Simulation summary

potassium gallium hydride (KGaH4) [No. 62] by r²SCAN => net spin moment 0.00 μB/atom